| compound | space group | method | remark | result |
|---|---|---|---|---|
| PbZrO3 | P4mm | r²SCAN | - | P_sp 73.7 μC/cm²; barrier height for polarisation switching, upper bound 43.4 meV per atom; upper bound on the polar well depth 43.4 meV per atom; intrinsic coercive field E_c (upper bound) 10.1 MV/cm; energy difference ΔE (non-polar reference minus polar structure) 43.4 meV per atom |
| ordered Ba0.5Ca0.5SnO3 | Pmn21 | r²SCAN | - | P_sp 4.7 μC/cm²; barrier height for polarisation switching, upper bound 17.5 meV per atom; upper bound on the polar well depth 17.5 meV per atom; intrinsic coercive field E_c (upper bound) 91.1 MV/cm; energy difference ΔE (non-polar reference minus polar structure) 17.5 meV per atom |
| BiGaO3 | Pmc21 | r²SCAN | - | P_sp 127 μC/cm²; barrier height for polarisation switching, upper bound 100 meV per atom; upper bound on the polar well depth 100 meV per atom; intrinsic coercive field E_c (upper bound) 24.4 MV/cm; energy difference ΔE (non-polar reference minus polar structure) 100 meV per atom |
| LuBiO3 | R3c | r²SCAN | - | P_sp 111 μC/cm²; barrier height for polarisation switching, upper bound 124 meV per atom; upper bound on the polar well depth 124 meV per atom; intrinsic coercive field E_c (upper bound) 17.2 MV/cm; energy difference ΔE (non-polar reference minus polar structure) 124 meV per atom |
| Eu2GeS4 | P21 | r²SCAN | - | P_sp 14.3 μC/cm²; barrier height for polarisation switching, upper bound 6.7 meV per atom; upper bound on the polar well depth 6.7 meV per atom; intrinsic coercive field E_c (upper bound) 4.7 MV/cm; energy difference ΔE (non-polar reference minus polar structure) 6.7 meV per atom |
| protoenstatite (MgSiO3) | - | r²SCAN | - | P_sp 0.0 μC/cm² |
| NaHoNiWO6 | P21 | r2SCAN+U | 4f levels left out | P_sp 20.5 μC/cm²; barrier height for polarisation switching, upper bound 40.7 meV per atom; upper bound on the polar well depth 40.7 meV per atom; intrinsic coercive field E_c (upper bound) 43.5 MV/cm; energy difference ΔE (non-polar reference minus polar structure) 40.7 meV per atom |
| Li2GeO3 | Cmc21 | r²SCAN | - | P_sp 78.7 μC/cm²; barrier height for polarisation switching, upper bound 52.5 meV per atom; upper bound on the polar well depth 52.5 meV per atom; intrinsic coercive field E_c (upper bound) 24.8 MV/cm; energy difference ΔE (non-polar reference minus polar structure) 52.5 meV per atom |
| ordered MgTe0.8Se0.2 | P3m1 | r2SCAN+rVV10 | - | P_sp 44.8 μC/cm²; barrier height for polarisation switching, upper bound 98.8 meV per atom; upper bound on the polar well depth 76.1 meV per atom; intrinsic coercive field E_c (upper bound) 41.1 MV/cm; energy difference ΔE (non-polar reference minus polar structure) 76.1 meV per atom |
| BrCl | Cmcm | r2SCAN+rVV10 | - | P_sp 0.0 μC/cm² |
| ordered Mg0.5Zn0.5S | Pmn21 | r²SCAN | - | P_sp 58.8 μC/cm²; barrier height for polarisation switching, upper bound 108 meV per atom; upper bound on the polar well depth 108 meV per atom; intrinsic coercive field E_c (upper bound) 27.5 MV/cm; energy difference ΔE (non-polar reference minus polar structure) 108 meV per atom |
| CdBeSe2 | Pna21 | r²SCAN | - | P_sp 58.6 μC/cm²; barrier height for polarisation switching, upper bound 206 meV per atom; upper bound on the polar well depth 206 meV per atom; intrinsic coercive field E_c (upper bound) 37.3 MV/cm; energy difference ΔE (non-polar reference minus polar structure) 206 meV per atom |